r2SCAN with HSE06 band edges predicts that a Te vacancy defect (Vac_{Te}) in tetragonal Cu₂La₂O₂TeS (No. 99) (at the chemical potential limit most favorable to the defect) has a formation energy with Fermi level in mid gap of 2.10 eV.